DFT results

Compound	Space group	Case	Functional	Remark	Result
PtZn3	Pmmn	cobalt atom occupying a platinum lattice site, 1 in 8	r2SCAN+rVV10	-	substitution energy 1.8 eV
LaPd2Al3	P6/mmm	neutral antisite palladium on the aluminum sublattice, 36-atom cell, from the pure elements	r²SCAN	-	energy of formation 0.1 eV
CoCuAl3	R3m	(11-20) facet, 4.1 Å film	PBEsol+DMFT	-	largest long-lived d-shell local moment in the paramagnetic state 1.246 μB; largest instantaneous d-shell magnetic moment 1.698 μB; ratio of the quasiparticle effective mass to the band mass 2.803
Ti3NbC2N2	R3m	(11-20) surface, 7.6 Å film	vdW-DF3-opt1	-	electronic density of states near the Fermi level (within about 0.2 eV) 0.443 states/eV per atom
La2Ir3CuP4	P-4m2	neutral boron interstitial, 30-atom cell	rVV10	-	electronic density of states near the Fermi level (within about 0.4 eV) 0.362 states/eV per atom
Ba2Au2Sn	Immm	(010) facet, 9.6 Å film	BEEF-vdW	doubtful: it includes the strain energy of another functional's geometry	γ_surf 0.4 J/m^2
YScAs	P4/nmm	(100) facet, 10.2 Å film	r²SCAN	-	γ_surf 1.3 J/m^2
Bi2Te2Se	P21/m	(100) surface, 12.3 Å film	optB86b-vdW	-	electron affinity χ 4.7 eV
Fe6Ga2Al	C2/m	-	HSE06	doubtful: it includes the strain energy of another functional's geometry	enthalpy of formation -0.1 eV per atom
ordered Sn0.5Si1.5GeC	Fmm2	(110) facet, 4.9 Å film	HSE06	-	electron affinity χ 3.9 eV
Fe2NiAl3	P4/mmm	indium atom occupying an aluminum lattice site (next to 6 Al and 8 Fe), 1 in 12	PBEsol+DMFT	-	largest long-lived d-shell local moment in the paramagnetic state 0.491 μB; largest instantaneous d-shell magnetic moment 1.698 μB
Sc6SbSe5	C2/m	(010) surface, 5.8 Å film	PBEsol	-	γ_surf 1.0 J/m^2
ZrTaCoSi2	I-4m2	(100) facet, 3.8 Å film	HSE06	-	net magnetic moment μ 0.4 μB per atom
TaNi3	P63/mmc	(10-10) surface, 8.8 Å film	TASK	-	computed band gap 0.0 eV
chalcopyrite AgAlTe2	-	tungsten atom occupying a silver lattice site, 1 in 8	r²SCAN	-	cell parameter a 6.354 angstrom; c 12.14 angstrom; relative change in volume per atom -0.284 %
Ca2Mg3La	P4/mmm	(101) surface, 11.1 Å film	PBEsol	-	electronic density of states near the Fermi level (within about 0.2 eV) 1.056 states/eV per atom